gas-phase dissociation SiCl2(NMe3)⁻ (in loosely held pieces) → SiCl(NMe3)⁻ (as loosely held pieces) + Cl by ωB97M-V//ωB97X-D3(BJ) (remark: not checked against measurements) -> dissociation energy at 0 K 4.45 eV
alpha-quartz silica, Hf_{Si} defect by r2SCAN with HSE06 band edges + a polaron self-interaction correction (remark: such peaks were too low in GaN) -> vertical emission energy for radiative electron capture by the +1 state 3.32 eV
OH adlayer on Si-terminated TaSi₂(101̄2), 1.53 nm² cell by optB88-vdW//rev-vdW-DF2 (remark: not checked against measurements; the surface itself rearranges) -> average formation energy per adsorbate at a coverage of 3.9 nm⁻², relative to gas-phase H₂O and H₂ -1.17 eV, average formation energy per adsorbate at a coverage of 5.9 nm⁻², relative to gas-phase H₂O and H₂ -1.18 eV, average formation energy per adsorbate at a coverage of 7.9 nm⁻², relative to gas-phase H₂O and H₂ -1.15 eV, average formation energy per adsorbate at a coverage of 9.8 nm⁻², relative to gas-phase H₂O and H₂ -1.12 eV, average formation energy per adsorbate at a coverage of 11.8 nm⁻², relative to gas-phase H₂O and H₂ -1.12 eV
V + Au system (two neutral atoms in free space), lowest electronic state found, positive if the Au end is positive by scalar-relativistic r2SCAN -> net electric dipole at a pair distance of 0.3 Å 1.58 D, net electric dipole at a pair distance of 0.35 Å 1.51 D, net electric dipole at a pair distance of 0.4 Å -1.44 D, net electric dipole at a pair distance of 0.45 Å -1.50 D, net electric dipole at a pair distance of 0.5 Å -1.34 D, net electric dipole at a pair distance of 0.6 Å -3.44 D
electron-induced heterolytic dissociation MoO₂Cl₂(AsH₃) → MoO₂Cl₂⁻ + AsH₃⁺ in the gas phase by B2GP-PLYP-D3(BJ)//ωB97X-D3(BJ) (remark: not checked against measurements) -> thermochemical threshold Eth(0 K) 7.49 eV
gallium arsenide, Asᵢ defect, charge +1, atom: As with 1 Ga at 2.30 Å and 2 As at 2.43 Å, part of the defect by DFT-r2SCAN -> net Bader charge on As in the ground state -0.20 e, shift in the QTAIM atomic charge of As from its value in the defect-free crystal 0.47 e
one N atom filling a single Ir vacancy 3.5 Å beneath the Si-terminated (011) facet of IrSi, axes b < a < c, N relaxes off the site by RPBE on rescaled rev-vdW-DF2 geometries (remark: the same calculation in rev-vdW-DF2 missed its lab check on pure metals; a whole plane shifted sideways, so it may depend on the slab's size) -> energy change on replacing one iridium atom with nitrogen drawn from gaseous NH₃ less 3/2 H₂, the removed atom going to solid iridium 2.93 eV
dissociation of SiBr₂Cl₂* into SiBrCl₂* and Br* on Si-terminated hexagonal MoSi₂(101̄1) by rev-vdW-DF2 (remark: the surface itself rearranges) -> breaking Si-Br bond distance at the TS 2.54 Å, modulus of the imaginary harmonic frequency of the transition structure on a rigid slab 51 cm^-1, net adsorbate charge at the transition state from Bader analysis -0.38 e, ΔE_ZPE‡ for the forward reaction -0.03 eV
copper, Co_{Cu}-Va_{Cu} associate, in the lowest form on its migration path by RPBE (remark: a rival form or path lies close; the same calculation in PBEsol missed its lab check) -> P_min, lowest principal value of the elastic dipole tensor Pij (P > 0 for expansion) -3.8 eV, intermediate principal elastic dipole component (sign convention: positive = expansive) -3.8 eV, maximum eigenvalue of the elastic dipole tensor Pij (positive = expansive) -3.7 eV
beta-silicon nitride [P6₃/m], Rh_{Si} defect by DFT-HSE06 (remark: less sure for a partly filled d or f shell; an unsure finite-size correction; the carriers may be the host's own; a charge may not be stable; the host's gap may be too narrow) -> (5-/4-) level relative to the valence band maximum 5.46 eV, (5-/4-) level's depth below the conduction band minimum 0.30 eV
aluminum nitride, C_{N}-O_{N} associate, in its lowest form at each charge by DFT-r2SCAN (remark: not checked against measurements) -> relaxation volume in charge state 0 3.1 Å³, slope of the defect formation energy versus biaxial strain in the (001) plane (tensile positive) for charge state 0 -77 meV/%, strain derivative of the defect formation energy for uniaxial stress along [100] (tensile strain positive), charge state 0, minimum over defect orientations -30 meV/%, maximum ∂E_form/∂ε over orientations, uniaxial tension along [100] with lateral relaxation, charge state 0 -22 meV/%
bare Ru(0001), reaction Hf(NO3)4 → HfN4O12* (with its ring open) at a full inhibitor layer of (dimethylamino)trimethylsilane (bound by SiMe3(NMe2) → SiC5H14N* + ½ H2; 1.9 per nm²), 1.57 nm² cell by r2SCAN+rVV10 (remark: not checked against measurements; from a constrained structure, not a true saddle; other bonds change too; the inhibitors move aside, over an unknown barrier; the top may be a constrained point on the way into the layer) -> energy of the transition state with respect to the separated reactants -1.51 eV
Ca substituting for Al at the 180° domain wall on (101̄0) in wurtzite AlN, the zigzag inversion boundary IDB*, charge -1, one defect per 93 Å² of wall by r2SCAN+rVV10 (remark: not checked against measurements; uncorrected for its images' field, which can attract the wall) -> energy of attraction between the defect and the domain wall (negative if they repel) 0.136 eV, absolute domain-to-domain energy difference of the defect 0.000 eV
silicon, C_{Si}-Pt_{Si} associate, charge -1, Cs but nearly C3v symmetry by PBEsol at r2SCAN's lattice -> mean C–Si distance over 3 neighbors of the defect C atom in a 64-site cell with one k-point 1.936 Å
Cr + Pd system (two neutral atoms in free space), lowest electronic state found, classical scattering by the repulsive part of the potential, by centre-of-mass energy by scalar-relativistic MP2 (remark: not checked against measurements; less sure, as one determinant describes the pair poorly) -> momentum-transport cross section for collisions at 100 eV 3.79 Å², momentum-transport cross section for collisions at 300 eV 2.43 Å², momentum-transport cross section for collisions at 1000 eV 1.37 Å², momentum-transport cross section for collisions at 3000 eV 0.725 Å²
polar orthorhombic (Pca21) ZrO2 with Ce on 6.25% of the cation sites, (111) film at 0% biaxial strain, one quasi-random Zr30Ce2O64 cell by DFT-PBEsol (remark: not checked against measurements) -> average low-frequency dielectric constant at constant strain 27.9, ε⊥ (static, normal to the film plane, fixed strain) 28.0, tr(ε∞)/3 5.68, ε11^S (static, a = long axis) 23.7, static dielectric tensor component ε22 at constant strain 30.1, polar-axis (c) static dielectric constant, strain-clamped 29.7